Calculated properties

Task: estimate the HSE06 result for InGeSe<sub>3</sub> (#148) (carriers: electrons).
Answer: HSE06 minimum same-k energy spacing from the lowest conduction band to the next near the conduction band minimum (up to 5 eV) 1.12 eV and limited density-of-states mass m<sub>d</sub> for electrons with the HSE06 hybrid functional 0.15 m_e

Q: What does HSE06 give for HfSn<sub>2</sub>S<sub>4</sub> (#62) (carriers: electrons)?
A: The HSE06 minimum same-k energy spacing from the lowest conduction band to the next near the conduction band minimum (up to 5 eV) is 0.00 eV.